| Compound | Space group | experimental value | Theory | Formation energy [eV/atom] |
|---|---|---|---|---|
| MnCu2NaBr6 | C2/c, no. 15 | - | r2SCAN+U+rVV10 | -0.89 |
| PtBa5N | C2/c, no. 15 | - | r²SCAN | -0.51 |
| ZnGa4Al | C2/c | - | r²SCAN | 0.12 |
| IrRh2MgC | P4/mmm, no. 123 | - | r²SCAN | -0.20 |
| Ag3F4 | I4/mmm, no. 139 | - | r²SCAN | -1.18 |
| K4Na3AgCl8 | R-3m | - | r2SCAN+rVV10 | -2.01 |
| TaZr5Si4 | P4/m, no. 83 | - | r²SCAN | -0.90 |
| Sn2BeBr6 | C2/c, no. 15 | - | r2SCAN+rVV10 | -0.88 |
| InNi15Mn4 | P4/mmm, no. 123 | - | r²SCAN | -0.17 |
| NiHf2Si3 | Fmmm, no. 69 | - | r²SCAN | -0.68 |
| Rb2Co[B6O7(OH)6]2·4H2O | P-1, no. 2 | - | r2SCAN+U | -1.92 |
| PtNi4La | Cmmm, no. 65 | - | r²SCAN | -0.45 |
| In2AuMg6 | P-62m, no. 189 | - | r²SCAN | -0.27 |
| Rh5NiMg6 | Immm, no. 71 | - | r²SCAN | -0.42 |
| C6H5AsN2S2 | P-1, no. 2 | - | r2SCAN+rVV10 | 0.15 |
| ferroelectric NaNO2 | - | formation enthalpy -359 kJ/mol (rhombic, 298 K) | r²SCAN | -0.93 |
| Nb2CrSe2S4 | Pm, no. 6 | - | r2SCAN+rVV10 | -0.99 |
| IrFeCuO6 | P-31c, no. 163 | - | r2SCAN+U | -0.91 |
| Ga2Zn3Ba | C2/m, no. 12 | - | r²SCAN | -0.26 |
| HfAg2KCl8 | P-1, no. 2 | - | r2SCAN+rVV10 | -1.52 |
| Au5Pd4Sc | P-1, no. 2 | - | r²SCAN | -0.41 |
| MnS2O6F2 | P-3 | - | r2SCAN+U+rVV10 | -1.81 |
| schuetteite (Hg3O6S) | P3_1, no. 144 | Hg3O6S (schuetteite, P3121): formation enthalpy -932.4 kJ/mol (298.15 K) | r²SCAN | -0.89 |
| In6MgBa | P4/mmm, no. 123 | - | r²SCAN | -0.33 |